Simulation summary

Q: What does HSE06 on r2SCAN geometries give for a Ga atom (bonded to 4 O; 3.69 Å from the defect) at an O vacancy holding two H (charge +2; as one H on metal and a hydroxyl; the missing O was bonded to 2 Ga and 2 Zn; nearest metals Ga at 1.8 Å, Ga at 1.9 Å, Zn at 2.6 Å, Zn at 3.4 Å and Zn at 3.6 Å) in low-density a-InGaZnO4 (ρ = 5.24 g/cm³) (remark: such values missed their lab check; a learned potential made the glass; includes a lasting rearrangement of the glass)?
A: The quadrupole coupling C_Q of ⁷¹Ga is -7.5 MHz.

Q: What does r²SCAN give for a Ga atom (bonded to 4 O; 2.53 Å from the defect) at an O vacancy holding one H (charge -1; as H on metal; the missing O was bonded to 3 In; nearest metals In at 1.5 Å, In at 2.2 Å, Ga at 2.5 Å, In at 2.7 Å and In at 3.5 Å) in amorphous In-Ga-Zn oxide (In:Ga:Zn = 3:1:2) (remark: such values missed their lab check; a learned potential made the glass; it may ionize in a larger cell; metals trap two of the electrons, and in HSE06 such forms are almost never as stable as charge +1; includes a lasting rearrangement of the glass)?
A: The quadrupole coupling C_Q of ⁷¹Ga is 27.8 MHz and the field-gradient asymmetry η is 0.61.